First-principles data

formula & system & method & remark & result \\
\hline
OH-terminated m-HfO2(001) (7.6 bridging OH nm⁻²) & Cl atom (bonded to B; accepting an H bond from O; one of 2 alike) of intact adsorbed BCl3, surface coverage 0.95 nm⁻² & PBEsol ΔSCF on r²SCAN+rVV10 geometries & its lab check passed, but had no case like this & core-level Cl 2p3/2 binding energy (from the vacuum level of the adsorbate-free surface, calibrated to one measured line) 204.31 eV \\
fluorine-terminated silicon (111) with one fluorine atom on each outermost silicon atom & Cl atom (in C2H6AlCl; bonded to Al, and to Si of the surface) of reacted AlMe2Cl (turned into C2H6AlClF (with F from the slab, on Si)), surface coverage 0.87 nm⁻² & r²SCAN ΔSCF on r²SCAN+rVV10 geometries & its lab check passed, but had no case like this; an idealized termination; other products may be lower & core-level Cl 2p3/2 binding energy (from the vacuum level of the adsorbate-free surface, calibrated to one measured line) 206.03 eV \\
SiO2/GaN structure with polar interfaces & added Cl atom (bonded to 2 Ga at 2.34 to 2.46 Å with an angle of 76°; 1.0 Å into the amorphous SiO2 from the interface at the Ga face (0001) of GaN) at a Ga dangling bond (backed by three N) with added Cl (charge 0; 0.1 Å into the amorphous SiO2 from the interface at the Ga face (0001) of GaN) in a stack & r²SCAN ΔSCF on HSE06 geometries & atoms' shifts narrowly missed their lab check; one small model of the interface & core-level Cl 2p3/2 binding energy (from the valence band maximum of GaN, calibrated to one measured line) 197.18 eV \\
clean m-ZrO2(001) & Cl atom (bonded to Zr of the surface) of reacted MoO2Cl2 (split into ClMoO2 (on O and Zr) and Cl (on Zr)), surface coverage 0.93 nm⁻² & HSE06 ΔSCF on r²SCAN+rVV10 geometries & its lab check passed, but had no case like this; the surface is metastable, as it has a lower form; other products may be lower & core-level Cl 2p3/2 binding energy (from the vacuum level of the adsorbate-free surface, calibrated to one measured line) 203.24 eV \\
AlN(10-10) with one OH on each surface Al atom and one H on each surface N atom & Cl atom (bonded to Al; accepting an H bond from O; one of 3 alike) of intact adsorbed AlCl3, surface coverage 1.08 nm⁻² & HSE06 ΔSCF on r²SCAN+rVV10 geometries & its lab check passed, but had no case like this; the surface is metastable, as it has a lower form; a bond of the surface opens & core-level Cl 2p3/2 binding energy (from the vacuum level of the adsorbate-free surface, calibrated to one measured line) 203.57 eV \\
bare Al(111) & Cl atom (in Cl2HSi; bonded to Si) of reacted SiHCl3 (split into Cl2HSi (on Al) and Cl (on Al)), coverage 0.91 per nm² & RPBE ΔSCF on r²SCAN+rVV10 geometries & its lab check passed, but had no case like this; other products may be lower & core-level Cl 2p3/2 binding energy (from the Fermi level, calibrated to one measured line) 199.29 eV \\
distorted cubic TaN(100) without adsorbates & Cl atom (in ClSn; bonded to Sn, and to Ta of the surface) of reacted SnCl4 (split into Cl2Sn (on Ta) and 2 × Cl (on Ta)), surface coverage 0.65 nm⁻² & r²SCAN ΔSCF on r²SCAN+rVV10 geometries & its lab check passed, but had no case like this; the thin slab distorts; the surface is metastable, as it has a lower form; the slab is probably too thin, so it may be 0.4 eV off; other products may be lower & core-level Cl 2p3/2 binding energy (from the Fermi level, calibrated to one measured line) 198.84 eV \\
bare TiN(100) & Cl atom (bonded to W, and to Ti of the surface; Cl-W 2.41 Å, Cl-surface Ti 2.43 Å; one of 2 alike) of intact adsorbed WOCl4, coverage 0.86 per nm² & PBEsol ΔSCF on r²SCAN+rVV10 geometries & its lab check passed, but had no case like this & core-level Cl 2p3/2 binding energy (from the Fermi level, calibrated to one measured line) 199.34 eV \\
0.25 ML O(fcc)/Ir(111)-(2×2) & Cl atom (bonded to Al, and to Ir of the surface) of intact adsorbed AlMeCl2, surface coverage 0.98 nm⁻² & PBEsol ΔSCF on r²SCAN+rVV10 geometries & its lab check passed, but had no case like this; at best metastable, as a reacted form is lower & core-level Cl 2p3/2 binding energy (from the Fermi level, calibrated to one measured line) 198.45 eV \\
Si0.5Ge0.5(100)(2×1) surface with one chlorine atom bonded to each end of every dimer & surface Cl atom (bonded to Mg of the adsorbate; 0.5 Å above the adsorbate-free surface's top heavy atom) beside reacted MgCp2 (turned into C10H10ClMg (with Cl from the slab, on Cl and Si)), surface coverage 0.82 nm⁻² & r²SCAN ΔSCF on r²SCAN+rVV10 geometries & its lab check passed, but had no case like this; one random arrangement of the alloy; other products may be lower & core-level Cl 2p3/2 binding energy (from the vacuum level of the adsorbate-free surface, calibrated to one measured line) 203.14 eV \\
pristine bixbyite-type In2O3(111) & Cl atom (bonded to Mo, and to In of the surface) of intact adsorbed MoO2Cl2, surface coverage 0.56 nm⁻² & r²SCAN ΔSCF on r²SCAN+rVV10 geometries & its lab check passed, but had no case like this; at best metastable, as a reacted form is lower & core-level Cl 2p3/2 binding energy (from the vacuum level of the adsorbate-free surface, calibrated to one measured line) 204.54 eV \\
SiO2 on the polar planes of SiC (4H polytype) & added Cl atom (bonded to 1 C at 1.77 Å; 0.8 Å into the amorphous SiO2 from the interface at the C face (000-1) of 4H-SiC) at a C dangling bond (backed by three Si) with added Cl (charge 0; 0.1 Å into the 4H-SiC from the interface at the C face (000-1) of 4H-SiC) in a stack & PBEsol ΔSCF on HSE06 geometries & atoms' shifts narrowly missed their lab check; one small model of the interface & core-level Cl 2p3/2 binding energy (from the valence band maximum of 4H-SiC, calibrated to one measured line) 198.66 eV \\
α-cristobalite SiO2(101) with 4.9 Q³ silanols/nm² & Cl atom (in C2H7Cl2HfN2; bonded to Hf; accepting an H bond from O; one of 2 alike) of the adsorbed product of the step O-HfCl3* + Me2NNH2 → O-HfCl2(NHNMe2)* + HCl (earlier: HfCl4 binds at O-H and loses Cl as HCl), surface coverage 0.61 nm⁻² & r²SCAN ΔSCF on r²SCAN+rVV10 geometries & its lab check passed, but had no case like this; the product may have lower forms & core-level Cl 2p3/2 binding energy (from the vacuum level of the adsorbate-free surface, calibrated to one measured line) 204.59 eV \\
adsorbate-free Cu(111) & Cl atom (in AlCl2; bonded to Al, and to Cu of the surface) of the adsorbed product of the step AlCl3 → AlCl2* + Cl*, surface coverage 1.14 nm⁻² & RPBE ΔSCF on r²SCAN+rVV10 geometries & its lab check passed, but had no case like this; the product may have lower forms & core-level Cl 2p3/2 binding energy (from the Fermi level, calibrated to one measured line) 198.55 eV \\
pristine GaN(10-10) & Cl atom (in Cl4Si2; bonded to Si, and to Ga of the surface; one of 2 alike) of reacted Si2Cl6 (split into Cl4Si2 (on Ga and N) and 2 × Cl (on Ga)), surface coverage 1.01 nm⁻² & PBEsol ΔSCF on r²SCAN+rVV10 geometries & its lab check passed, but had no case like this; other products may be lower & core-level Cl 2p3/2 binding energy (from the vacuum level of the adsorbate-free surface, calibrated to one measured line) 205.26 eV \\
hydroxyl-terminated alpha-Al2O3(1-102) with 4.1 terminal and 4.1 bridging OH groups per square nanometer & Cl atom (in Cl3Si; bonded to Si; one of 3 alike) of reacted SiCl4 (split into Cl3Si (on O) and Cl (on Al)), surface coverage 0.82 nm⁻² & HSE06 ΔSCF on r²SCAN+rVV10 geometries & its lab check passed, but had no case like this; other products may be lower & core-level Cl 2p3/2 binding energy (from the vacuum level of the adsorbate-free surface, calibrated to one measured line) 206.05 eV \\
Ge(100)-(2×1), with one H on each dimer atom & Cl atom (bonded to Ge of the surface; one of 2 alike) of reacted Cl2 (split into 2 × Cl (on Ge)), coverage 0.78 per nm² & HSE06 ΔSCF on r²SCAN+rVV10 geometries & other products may be lower & core-level Cl 2p3/2 binding energy (from the vacuum level of the adsorbate-free surface, calibrated to one measured line) 203.16 eV \\
clean (0001) surface of hexagonal La2O3 & Cl atom (bonded to Hf, and to 2 La of the surface) of intact adsorbed HfCl4, surface coverage 0.83 nm⁻² & r²SCAN ΔSCF on r²SCAN+rVV10 geometries & its lab check passed, but had no case like this; a little less sure, as it converged slowly & core-level Cl 2p3/2 binding energy (from the vacuum level of the adsorbate-free surface, calibrated to one measured line) 203.38 eV \\
adsorbate-free CoSi2(111) cut to expose an intact Si-Co-Si sandwich layer & Cl atom (bonded to W, and to Si of the surface; one of 2 alike) of intact adsorbed WOCl4, surface coverage 0.91 nm⁻² & PBEsol ΔSCF on r²SCAN+rVV10 geometries & its lab check passed, but had no case like this; partly dissociated, with a bond stretched by over 18%; at best metastable, as a reacted form is lower & core-level Cl 2p3/2 binding energy (from the Fermi level, calibrated to one measured line) 198.78 eV \\
pristine (010) facet of Pnma NiSi (smallest lattice constant b) & Cl atom (bonded to Si and Ni of the surface) of reacted NbCl5 (split into Cl3Nb (on Ni and Si), Cl (on Si) and Cl (on Ni and Si)), surface coverage 0.89 nm⁻² & r²SCAN ΔSCF on r²SCAN+rVV10 geometries & its lab check passed, but had no case like this; the thin slab distorts; the surface is metastable, as it has a lower form; other products may be lower & core-level Cl 2p3/2 binding energy (from the Fermi level, calibrated to one measured line) 198.24 eV \\
hydroxyl-covered MgO(111) bearing 13.1 bridge-bonded OH per nm² & Cl atom (bonded to B; accepting 2 H bonds from O; one of 3 alike) of intact adsorbed BCl3, surface coverage 1.09 nm⁻² & r²SCAN ΔSCF on r²SCAN+rVV10 geometries & its lab check passed, but had no case like this; a bond of the surface opens & core-level Cl 2p3/2 binding energy (from the vacuum level of the adsorbate-free surface, calibrated to one measured line) 201.70 eV \\
adsorbate-free Co(0001) & Cl atom (bonded to Mo, and to 2 Co of the surface; one of 2 alike) of intact adsorbed MoOCl4, surface coverage 1.19 nm⁻² & RPBE ΔSCF on r²SCAN+rVV10 geometries & its lab check passed, but had no case like this; at best metastable, as a reacted form is lower & core-level Cl 2p3/2 binding energy (from the Fermi level, calibrated to one measured line) 198.84 eV \\
fluorinated ZnO(10-10) surface of wurtzite, 11.9 F per nm² & Cl atom (bonded to Hf, and to 2 Zn of the surface) of intact adsorbed HfCl4, surface coverage 0.75 nm⁻² & r²SCAN ΔSCF on r²SCAN+rVV10 geometries & its lab check passed, but had no case like this; the surface is metastable, as it has a lower form; at best metastable, as a reacted form is lower; a bond of the surface opens & core-level Cl 2p3/2 binding energy (from the vacuum level of the adsorbate-free surface, calibrated to one measured line) 206.04 eV \\
bare InP(110) & Cl atom (bonded to In of the surface) of the adsorbed product of the step TiCl4 → TiCl3* + Cl*, coverage 0.68 per nm² & HSE06 ΔSCF on r²SCAN+rVV10 geometries & its lab check passed, but had no case like this; the product may have lower forms & core-level Cl 2p3/2 binding energy (from the vacuum level of the adsorbate-free surface, calibrated to one measured line) 202.49 eV \\